DFT results

crystal & symmetry & theory & result \\
\hline
VCoRuIr & Pmmm & r²SCAN & mean Co spin magnetic moment including the spin polarization it induces 1.09 μ_B \\
Ca₂AgGa₃Al₄ & P-4m2 & r²SCAN & principal component of the electric field gradient at the calcium site -0.83 ×10²¹ V/m²; EFG asymmetry parameter η at the Ca site 0.95; magnitude of the Ca quadrupole coupling constant 0.821 MHz; maximum calcium nuclear quadrupole resonance (NQR) frequency 0.159 MHz; principal component of the electric field gradient at the silver site -6.26 ×10²¹ V/m²; EFG asymmetry parameter η at the Ag site 0.00 \\